Calculated properties

tetragonal IrMn2Hf3 (110) [P4/mmm], film thickness 8.9 Å
functional: HSE06
computed band gap: 0.00 eV